NH4NiWSe4 (P1) by r2SCAN+rVV10 -> net spin moment 0.00 μB per atom
KAl(BH4)4 (Fddd) by DFT (r2SCAN) -> electron occupation of the 3p subshell per potassium atom 6.0, occupied K 3p band center relative to the valence band maximum -10.90 eV, electron occupation of the 3p subshell per aluminum atom 1.3, occupied Al 3p band center relative to the valence band maximum -4.81 eV, electron occupation of the 2p subshell per boron atom 2.8, occupied B 2p band center relative to the valence band maximum -1.10 eV
RhPd2PtSn2 (Pmc21) by DFT (r2SCAN) -> D(E_F) 0.23 per eV per atom
lutetium oxyiodide (LuOI) (P4/nmm) by r2SCAN + SOC -> magnitude of the valence-band spin splitting 0.00 meV, linear spin-splitting coefficient for holes 0.00 eV Å, conduction-band spin splitting 0.00 meV, CB spin-splitting coefficient α 0.00 eV Å
RuAsTe (P21) by r2SCAN shifted to the HSE06 gap -> long-wavelength refractive index 4.12, optical dielectric constant 17.0, index of refraction at 589 nm 5.01, static electronic birefringence 0.218, birefringence (λ = 589 nm) 0.258, E_onset (direct absorption, α = 1/μm) 1.72 eV
Cu3RhF9 (Cc) by DFT (r2SCAN) -> modulus of elasticity in shear 16.7 GPa, Young's modulus 43.8 GPa, lateral contraction ratio ν 0.32, ρ 4.73 g/cm³, K 33.3 GPa, universal anisotropy 2.5
HfCuGa2 (P4/mmm) by DFT (r2SCAN) -> optical reflectivity R at 450 nm 53 %, optical reflectivity R at 550 nm 51 %, optical reflectivity R at 633 nm 48 %, optical reflectivity R at 650 nm 48 %
Am(SO4)2·4H2O (Fddd) by r2SCAN+rVV10 -> magnetisation μ_0M 0.26 T
Ag3AuZn4 (I4/mmm) by DFT (r2SCAN) -> L* 87, a* (CIELAB colour) 1, b* value 8, C*_ab 8
RbCd(NO2)3 (R3) by DFT (r2SCAN) -> N-site V_zz -10.9 ×10²¹ V/m², asymmetry parameter of the electric field gradient at N 0.32, magnitude of C_Q(N) 5.38 MHz, maximum nitrogen nuclear quadrupole resonance (NQR) frequency 4.46 MHz
BaSrMg2Si2 (P4mm) by DFT (r2SCAN) -> second-order elastic constant C11 90.7 GPa, second-order elastic constant C12 11.9 GPa, second-order elastic constant C13 25.8 GPa, second-order elastic constant C33 57.4 GPa, second-order elastic constant C44 26.6 GPa, second-order elastic constant C66 38.3 GPa
CsCeS2F (P21/m) by r2SCAN+rVV10 -> valence-band separation E_v1 − E_v2 0.03 eV
Sb4O6I (C2/m) by r2SCAN+rVV10 -> D(E_F) 0.25 per eV per atom
DyHg2 (P6/mmm) by DFT (r2SCAN) -> closest Hg–Hg contact distance 2.81 angstrom, minimum Dy–Hg interatomic distance 3.30 angstrom
LaMg2AuSn (I4mm) by DFT (r2SCAN) -> Drude plasma frequency 3.47 eV, v_F,rms 5.30 ×10⁵ m/s, bulk resistivity × electron mean free path 23.0 ×10⁻¹⁶ Ω m², ħω_p,min 2.65 eV, maximum plasma frequency 3.81 eV, product of bulk resistivity and mean free path (ρ_0λ) along the optimal axis 20.2 ×10⁻¹⁶ Ω m²
Ba2Pd5Zn12 (R-3m) by DFT (r2SCAN) -> Drude plasma frequency 3.70 eV, v_F,rms 4.80 ×10⁵ m/s, bulk resistivity × electron mean free path 18.4 ×10⁻¹⁶ Ω m², ħω_p,min 3.24 eV, maximum plasma frequency 4.47 eV, product of bulk resistivity and mean free path (ρ_0λ) along the optimal axis 13.0 ×10⁻¹⁶ Ω m²
GdZnGa (P63/mmc) by DFT (r2SCAN) -> mean Bader basin volume V_Bader of Gd 18.7 Å^3, mean Bader basin volume V_Bader of Zn 19.4 Å^3, mean Bader basin volume V_Bader of Ga 23.3 Å^3
NbRh4Ga3 (Pmma) by DFT (r2SCAN) -> wavelength of the dip in R(λ) 460 nm, reflectivity at the bottom of the spectral dip 47 %
Y2AgZn2 (C2/m) by DFT (r2SCAN) -> mean Bader basin volume V_Bader of Y 18.2 Å^3, mean Bader basin volume V_Bader of Ag 25.2 Å^3, mean Bader basin volume V_Bader of Zn 24.2 Å^3
Y2MgAu4In (P4/mmm) by DFT (r2SCAN) -> interband imaginary permittivity ε″ at 0.5 eV 91, interband imaginary permittivity ε″ at 0.75 eV 49, interband imaginary permittivity ε″ at 1 eV 30, interband imaginary permittivity ε″ at 1.25 eV 22, interband imaginary permittivity ε″ at 1.5 eV 17, interband imaginary permittivity ε″ at 2 eV 9.3
HfIrPt (Cmcm) by DFT (r2SCAN) -> D(E_F) 0.42 per eV per atom
LaSnSb2 (C2221) by r2SCAN+rVV10 -> unscreened free-electron (Drude) plasma energy 3.45 eV, smallest principal value of unscreened ħω_p 1.54 eV, position of the lowest plasmon resonance 14.27 eV, total solar absorptance of an opaque surface 41 %, daylight transmission at 10 nm thickness 20 %, spectral width of the indefinite-permittivity range 0.32 eV
NaCeOsH6 (F-43m) by DFT (r2SCAN) -> electron occupation of the 5d subshell per cerium atom 1.8, occupied Ce 5d band center relative to the valence band maximum -3.94 eV, electron occupation of the 4f subshell per cerium atom 1.2, occupied Ce 4f band center relative to the valence band maximum -0.29 eV, electron occupation of the 5d subshell per osmium atom 7.2, occupied Os 5d band center relative to the valence band maximum -2.72 eV
VFe2AlB4 (Pmmm) by DFT (r2SCAN) -> D(E_F) 0.21 per eV per atom